First-principles data

Compound, Space group, System, Theory, Remark, Result
SrGa2B2O7, "Cmcm, No. 63", "gap: G0W0, wavelength: 193, period: 100, width: 30, height: 150", "Meep, on r2SCAN with the gap of G0W0 from r2SCAN", -, wire grid polarizer contrast ratio at 193 nm 0.0 dB; wire-grid polarizer transmittance at 193 nm 96 %
CuHg3Se4, "I-42m, No. 121", "gap: HSE06, wavelength: 193, period: 100, width: 30, height: 150", "Meep, on PBEsol", -, wire grid polarizer contrast ratio at 193 nm 28.4 dB; wire-grid polarizer transmittance at 193 nm 27 %
Ta2NiAs, "P21/m, No. 11", -, "Meep, on r2SCAN+rVV10", -, wire grid polarizer contrast ratio at 193 nm 24.0 dB; wire-grid polarizer transmittance at 193 nm 32 %
thulium(III) telluride (Tm2Te3), "Fddd, No. 70", -, "Meep, on r2SCAN+rVV10 with the gap of HSE06", -, wire grid polarizer contrast ratio at 193 nm 25.0 dB; wire-grid polarizer transmittance at 193 nm 29 %
Li2Ag5Ga, "Pbam, No. 55", -, "Meep, on r2SCAN", -, wire grid polarizer contrast ratio at 193 nm 5.6 dB; wire-grid polarizer transmittance at 193 nm 18 %
SiAs4S7, "P-3m1, No. 164", -, "Meep, on r2SCAN with the gap of HSE06", -, wire grid polarizer contrast ratio at 193 nm 12.0 dB; wire-grid polarizer transmittance at 193 nm 27 %
π-erbium orthoborate, -, -, "Meep, on r2SCAN with the gap of HSE06", -, wire grid polarizer contrast ratio at 193 nm -0.1 dB; wire-grid polarizer transmittance at 193 nm 96 %
InZr3N2, "P63/mmc, No. 194", "gap: HSE06, wavelength: 193, period: 100, width: 30, height: 150", "Meep, on PBEsol", -, wire grid polarizer contrast ratio at 193 nm 24.5 dB; wire-grid polarizer transmittance at 193 nm 29 %
La2InN, "Cmcm, No. 63", -, "Meep, on r2SCAN", -, wire grid polarizer contrast ratio at 193 nm 14.0 dB; wire-grid polarizer transmittance at 193 nm 25 %
α-LiFeO2-type lithium indium oxide, -, -, "Meep, on r2SCAN with the gap of HSE06", -, wire grid polarizer contrast ratio at 193 nm 13.3 dB; wire-grid polarizer transmittance at 193 nm 48 %
CaFe2Si2, "I4/mmm, No. 139", "gap: HSE06, wavelength: 193, period: 100, width: 30, height: 150", "Meep, on r2SCAN", -, wire grid polarizer contrast ratio at 193 nm 24.0 dB; wire-grid polarizer transmittance at 193 nm 28 %
VMo2O6, "P42/mnm, No. 136", "gap: HSE06, wavelength: 193, period: 100, width: 30, height: 250", "Meep, on r2SCAN+U", a lower bound, wire grid polarizer contrast ratio at 193 nm 60.9 dB
L12 Ni3Sn, -, -, "Meep, on r2SCAN", -, wire grid polarizer contrast ratio at 193 nm 19.2 dB; wire-grid polarizer transmittance at 193 nm 29 %
Sc3MgAg4, "P4/mmm, No. 123", "gap: HSE06, wavelength: 193, period: 100, width: 30, height: 150", "Meep, on r2SCAN", -, wire grid polarizer contrast ratio at 193 nm 18.2 dB; wire-grid polarizer transmittance at 193 nm 29 %
B1 titanium carbide, -, "gap: HSE06, wavelength: 193, period: 100, width: 30, height: 150", an index that was given by hand, with an index that was given by hand, wire grid polarizer contrast ratio at 193 nm 26.8 dB; wire-grid polarizer transmittance at 193 nm 28 %; film refractive index at 193 nm 2.04; Im(ñ) of the film at 193 nm 1.78
Ca3FeRhO6, "R-3c, No. 167", -, "Meep, on r2SCAN with the gap of HSE06", -, wire grid polarizer contrast ratio at 193 nm 30.2 dB; wire-grid polarizer transmittance at 193 nm 15 %
Ti3V2Ge3, P63/mcm, "gap: HSE06, wavelength: 193, period: 100, width: 30, height: 150", "Meep, on r2SCAN", -, wire grid polarizer contrast ratio at 193 nm 25.4 dB; wire-grid polarizer transmittance at 193 nm 31 %
NdGeH, Cmcm, -, "Meep, on r2SCAN", -, wire grid polarizer contrast ratio at 193 nm 18.4 dB; wire-grid polarizer transmittance at 193 nm 29 %
In4S, "I4/m, No. 87", -, "Meep, on r2SCAN+rVV10", -, wire grid polarizer contrast ratio at 193 nm 5.6 dB; wire-grid polarizer transmittance at 193 nm 26 %
GeSiS3, "P21/c, No. 14", "gap: HSE06, wavelength: 193, period: 100, width: 30, height: 300", "Meep, on r2SCAN with the gap of HSE06", a lower bound, wire grid polarizer contrast ratio at 193 nm 58.4 dB
Ca2ZnGa7, P-4m2, -, "Meep, on r2SCAN", -, wire grid polarizer contrast ratio at 193 nm 8.7 dB; wire-grid polarizer transmittance at 193 nm 28 %
NdPtIn, P-62m, -, "Meep, on r2SCAN", -, wire grid polarizer contrast ratio at 193 nm 13.7 dB; wire-grid polarizer transmittance at 193 nm 26 %
calcium scandate (CaSc2O4), "Cmce, No. 64", -, "Meep, on r2SCAN with the gap of HSE06", -, wire grid polarizer contrast ratio at 193 nm 4.0 dB; wire-grid polarizer transmittance at 193 nm 70 %
1T-silicon ditelluride, -, -, "Meep, on r2SCAN+D4", -, wire grid polarizer contrast ratio at 193 nm 16.6 dB; wire-grid polarizer transmittance at 193 nm 30 %